We ran r2SCAN on HSE06 geometries on Mg incorporated on the Zr sublattice in monoclinic zirconium oxide (charge -1, spin 1/2, about C1 symmetry, nucleus: Zr with 7 O at 2.03 to 2.25 Å, 2.2 Å from the atom with the most spin) (remark: this charge is never the stable one; the isotropic part lacks core polarization; in a test radical the isotropic part was over 25% off the all-electron value) and found that its Zr-91 spin-dipolar hyperfine constant A_dip (A∥ = A_iso + 2A_dip) is 0.64 MHz. We ran r2SCAN on HSE06 geometries on a defect pair of Al incorporated on the Hf sublattice and a vacancy on the O sublattice in ordered Hf0.5Zr0.5O2 (Pc, no. 7) (polar orthorhombic phase, Hf and Zr in alternate (001) planes, charge +2, spin 1/2, on the O site with 2 Hf and 2 Zr at a mean 2.19 Å, about C1 symmetry, nucleus: Zr with 7 O at 2.01 to 2.36 Å, 2.36 Å from the atom with the most spin) (remark: the isotropic part lacks core polarization; in a test radical the isotropic part was over 25% off the all-electron value) and found that its Zr-91 spin-dipolar hyperfine constant A_dip (A∥ = A_iso + 2A_dip) is -0.70 MHz.